2H-SiC (space group P63mc), started as wurtzite
functional: optB86b-vdW
remark: doubtful: it includes the strain energy of another functional's geometry
energy relative to the R3m structure: -775.7 meV/atom